Computed values

K2PdTe2(011) in Immm, orthorhombic by r2SCAN+rVV10 -> semilocal electron affinity χ = E_vac − EC 2.95 eV, VBM depth below vacuum (semi-local functional) 3.58 eV
Zn4BeS5(1110) in I-4m2, tetragonal by r2SCAN+rVV10 -> semilocal electron affinity χ = E_vac − EC 3.21 eV, VBM depth below vacuum (semi-local functional) 6.31 eV
Li2In2SiSe6(010) in Cc, monoclinic by r2SCAN+rVV10 -> semilocal electron affinity χ = E_vac − EC 4.51 eV, VBM depth below vacuum (semi-local functional) 6.44 eV
CdGaSbTe(01-18) in R3m, rhombohedral by r2SCAN+rVV10 -> semilocal electron affinity χ = E_vac − EC 4.67 eV, VBM depth below vacuum (semi-local functional) 5.00 eV
GaAlO3(0001) in R32, rhombohedral by r2SCAN+rVV10 (remark: from the mean of two faces 0.3 eV apart) -> semilocal electron affinity χ = E_vac − EC 1.84 eV, VBM depth below vacuum (semi-local functional) 6.83 eV
Bi3InO6(21-34) in R-3, rhombohedral by r2SCAN+rVV10 -> semilocal electron affinity χ = E_vac − EC 2.52 eV, VBM depth below vacuum (semi-local functional) 5.13 eV
Zn2TaN3 in Cmc21, (100) surface by r2SCAN -> semilocal electron affinity χ = E_vac − EC 3.15 eV, VBM depth below vacuum (semi-local functional) 5.82 eV
KTb2CuS4(130) in Cmcm, orthorhombic by r2SCAN+rVV10 (remark: 4f levels left out) -> semilocal electron affinity χ = E_vac − EC 3.27 eV, VBM depth below vacuum (semi-local functional) 4.37 eV
Tl2SnO3(101) in Pnma, orthorhombic by r2SCAN -> semilocal electron affinity χ = E_vac − EC 3.11 eV, VBM depth below vacuum (semi-local functional) 4.65 eV
NaSi2N3 in Cmc21, (110) surface by r2SCAN+rVV10 -> semilocal electron affinity χ = E_vac − EC -0.38 eV, VBM depth below vacuum (semi-local functional) 4.54 eV
GdTa3O9(10-2) in P2_1/m, monoclinic by r2SCAN+rVV10 -> semilocal electron affinity χ = E_vac − EC 4.06 eV, VBM depth below vacuum (semi-local functional) 7.94 eV
KLiBi2S4 in Cmcm, (001) surface by r2SCAN+rVV10 -> semilocal electron affinity χ = E_vac − EC 3.13 eV, VBM depth below vacuum (semi-local functional) 4.33 eV
SrZr(PO4)2(001) in P-1, triclinic by r2SCAN+rVV10 -> semilocal electron affinity χ = E_vac − EC 3.45 eV, VBM depth below vacuum (semi-local functional) 8.34 eV
Y3GaO6 in Cmc21, (110) surface by r2SCAN -> semilocal electron affinity χ = E_vac − EC 1.17 eV, VBM depth below vacuum (semi-local functional) 5.59 eV
CaMg2As2(10-11) in P-3m1, trigonal by r2SCAN+rVV10 -> semilocal electron affinity χ = E_vac − EC 2.19 eV, VBM depth below vacuum (semi-local functional) 3.74 eV
Ga4GeSb2Te(102) in I-42m, tetragonal by r2SCAN+rVV10 (remark: about 0.3 eV more on a face of like energy) -> semilocal electron affinity χ = E_vac − EC 4.06 eV, VBM depth below vacuum (semi-local functional) 4.67 eV
AgAlTeS(110) in Cc, monoclinic by r2SCAN+rVV10 -> semilocal electron affinity χ = E_vac − EC 3.73 eV, VBM depth below vacuum (semi-local functional) 5.67 eV
BeGeN2 in Pna21, (010) surface by r2SCAN -> semilocal electron affinity χ = E_vac − EC 2.22 eV, VBM depth below vacuum (semi-local functional) 6.42 eV
CaHgF4(101) in P4/mmm, tetragonal by r2SCAN+rVV10 -> semilocal electron affinity χ = E_vac − EC 4.90 eV, VBM depth below vacuum (semi-local functional) 7.94 eV
K2HgSnSe4 in I-42m, (110) surface by r2SCAN+rVV10 (remark: about 2.1 eV more on a face of like energy) -> semilocal electron affinity χ = E_vac − EC 1.90 eV, VBM depth below vacuum (semi-local functional) 3.83 eV
NaGe2N3(110) in Cmc2_1, orthorhombic by r2SCAN+rVV10 -> semilocal electron affinity χ = E_vac − EC 1.78 eV, VBM depth below vacuum (semi-local functional) 5.08 eV
ordered CdSe0.5S0.5(10-10) in P3m1, trigonal by r2SCAN+rVV10 -> semilocal electron affinity χ = E_vac − EC 4.89 eV, VBM depth below vacuum (semi-local functional) 6.07 eV
Cs2NaAlP2(010) in Ibam, orthorhombic by r2SCAN+rVV10 -> semilocal electron affinity χ = E_vac − EC -0.27 eV, VBM depth below vacuum (semi-local functional) 1.49 eV
wolframite-type scandium tantalate(010) by r2SCAN+rVV10 -> semilocal electron affinity χ = E_vac − EC 2.74 eV, VBM depth below vacuum (semi-local functional) 7.43 eV
Sr3GeS4 in Pmn21, (100) surface by r2SCAN+rVV10 (remark: from the mean of two faces 1.2 eV apart) -> semilocal electron affinity χ = E_vac − EC 1.81 eV, VBM depth below vacuum (semi-local functional) 4.14 eV
InGeO3(0001) in P-31m, trigonal by r2SCAN+rVV10 (remark: about 0.5 eV more on a face of like energy) -> semilocal electron affinity χ = E_vac − EC 4.50 eV, VBM depth below vacuum (semi-local functional) 6.46 eV
NaTbZnSe3(010) in Cmcm, orthorhombic by r2SCAN+rVV10 (remark: 4f levels left out) -> semilocal electron affinity χ = E_vac − EC 2.25 eV, VBM depth below vacuum (semi-local functional) 4.67 eV
PbYCuS3(001) in Pnma, orthorhombic by r2SCAN+rVV10 -> semilocal electron affinity χ = E_vac − EC 2.37 eV, VBM depth below vacuum (semi-local functional) 4.21 eV
KDyTe2(10-14) in R-3m, rhombohedral by r2SCAN+rVV10 (remark: 4f levels left out) -> semilocal electron affinity χ = E_vac − EC 3.22 eV, VBM depth below vacuum (semi-local functional) 4.62 eV
Ca3SbBO3(11-28) in P6_3/mmc, hexagonal by r2SCAN+rVV10 (remark: about 1.2 eV less on a face of like energy) -> semilocal electron affinity χ = E_vac − EC 1.74 eV, VBM depth below vacuum (semi-local functional) 4.26 eV
Ge3TeSe2 in P3m1, (01-12) surface by r2SCAN+rVV10 (remark: a learned potential puts a cut that couldn't be used 0.15 J/m² lower) -> semilocal electron affinity χ = E_vac − EC 4.14 eV, VBM depth below vacuum (semi-local functional) 4.74 eV
MgHgSi2P4(110) in I-4, tetragonal by r2SCAN+rVV10 (remark: from the mean of two faces 0.4 eV apart) -> semilocal electron affinity χ = E_vac − EC 3.92 eV, VBM depth below vacuum (semi-local functional) 5.68 eV